When a freestanding sheet of bismuth triiodide is calculated with SCAN (remark: doubtful: it includes the strain energy of another functional's geometry), the formation energy from the elements is -0.62 eV/atom.

We ran vdW-DF-cx on ZrW3O8 (P1) (remark: doubtful: it includes the strain energy of another functional's geometry) and found that its formation energy from the elements is -2.25 eV/atom.

When ordered AgAl0.5Ga0.5Te2 (I-4) is calculated with PW91, the formation energy from the elements is -0.30 eV/atom.

We ran DFT-PBE on ordered NiGe0.5Si0.5 (P2_1) (remark: doubtful: it includes the strain energy of another functional's geometry) and found that its formation energy from the elements is -0.23 eV/atom.

When V2CAs MAX phase is calculated with DFT-r2SCAN, the formation energy from the elements is -0.65 eV/atom.

We ran DFT-r2SCAN on ordered In0.2Ga0.8As0.8P0.2 (I-4) (remark: doubtful: it includes the strain energy of another functional's geometry) and found that its formation energy from the elements is -0.44 eV/atom.

We ran PET-MAD-S 1.6 (machine-learned potential) on ordered Hf0.5Ti0.5Si (Pmn2_1) and found that its formation energy from the elements is -0.82 eV/atom.

When HfZrTaVTe8 (P2/m) is calculated with DFT (LDA) (remark: doubtful: it includes the strain energy of another functional's geometry), the formation energy from the elements is -0.55 eV/atom.

When Au8Pd4InBi3 (I4/mmm) is calculated with DFT-PBEsol, the formation energy from the elements is -0.10 eV/atom.

When 4H-silicon carbide (P6_3mc) is calculated with BLYP (remark: doubtful: it includes the strain energy of another functional's geometry), the formation energy from the elements is -0.27 eV/atom. Experimentally, it has a formation enthalpy of -66.6 kJ/mol, or -0.345 eV/atom (4H).

We ran BLYP+D3(BJ) on ordered In0.75Al0.25P0.75As0.25 (Aem2) and found that its formation energy from the elements is -0.36 eV/atom.

We ran PBE+D3(BJ) on a freestanding sheet of TiPtSe2Te2 (P3m1) (1L) and found that its formation energy from the elements is -0.52 eV/atom.

When aluminum arsenate (P3_121) is calculated with MACE-MPA-0+D3(BJ) (machine-learned potential), the formation energy from the elements is -2.16 eV/atom. When it is measured, the formation enthalpy is -1431.1 kJ/mol (298.15 K).

When SiGe2S6 (C2) is calculated with PET-OMAD-S+D3(BJ) (machine-learned potential), the formation energy from the elements is -0.48 eV/atom.

When LiI3O8 (P-4) is calculated with SevenNet-0 (machine-learned potential), the formation energy from the elements is -0.64 eV/atom.

We ran DFT-PBE on FeRu (P4/mmm) (remark: doubtful: it includes the strain energy of another functional's geometry) and found that its formation energy from the elements is 0.24 eV/atom.

We ran RPBE on ordered RuGe0.5Si0.5 (P2_1) (remark: doubtful: it includes the strain energy of another functional's geometry) and found that its formation energy from the elements is -0.40 eV/atom.

We ran PET-OMAD-S (machine-learned potential) on ordered TlGaSe0.5TeS0.5 (Pm) and found that its formation energy from the elements is -0.43 eV/atom.

When layered hexagonal aluminum nitride is calculated with MACE-MPA-0 (machine-learned potential), the formation energy from the elements is -1.34 eV/atom. When AlN (hexagonal, P63mc) is measured, the formation enthalpy is -78.47 kcal/mol.

When CuSnO2 (P4mm) is calculated with SevenNet-l3i5 (machine-learned potential) (remark: doubtful: it includes the strain energy of another functional's geometry), the formation energy from the elements is -0.85 eV/atom.

When ordered Cd0.2Hg0.8S0.8Te0.1Se0.1 (Pm) is calculated with PBE+D3(BJ) (remark: doubtful: it includes the strain energy of another functional's geometry), the formation energy from the elements is -0.26 eV/atom.

We ran rev-vdW-DF2 on WVS4 (Pmmn) and found that its formation energy from the elements is -0.99 eV/atom.

When tungsten disulfide (P6_3/mmc) is calculated with DFT-r2SCAN (remark: doubtful: it includes the strain energy of another functional's geometry), the formation energy from the elements is -0.93 eV/atom. As measured, it has a formation enthalpy of -62 kcal/mol (298 K).

We ran DFT-PBEsol on HfNbZrTiO8 (Pm) and found that its formation energy from the elements is -3.18 eV/atom.

We ran WC on TaW2Mo (C2/c) (remark: doubtful: it includes the strain energy of another functional's geometry) and found that its formation energy from the elements is -0.08 eV/atom.

When MgSn (Pmmn) is calculated with MACE-MPA-0 (machine-learned potential), the formation energy from the elements is -0.09 eV/atom.

We ran PBE+D3(BJ) on ordered In0.2Ga0.8As0.8Sb0.2 (R3m) (remark: doubtful: it includes the strain energy of another functional's geometry) and found that its formation energy from the elements is -0.22 eV/atom.

We ran DFT-PBEsol on Ti2VC2N (I4mm) and found that its formation energy from the elements is -1.13 eV/atom.

When ordered Ba0.5Ca0.5Si2 (C222_1) is calculated with DFT-PBEsol, the formation energy from the elements is -0.38 eV/atom.

We ran DFT-r2SCAN on Hf2ZrC3 (P-3m1) (remark: doubtful: it includes the strain energy of another functional's geometry) and found that its formation energy from the elements is -1.11 eV/atom.

We ran PET-OMat-S (machine-learned potential) on HfZr2N3 (I4/mmm) and found that its formation energy from the elements is -1.82 eV/atom.

We ran PET-OMAD-S (machine-learned potential) on ordered SnWS2Te1.5Se0.5 (P3m1) (remark: doubtful: it includes the strain energy of another functional's geometry) and found that its formation energy from the elements is -0.18 eV/atom.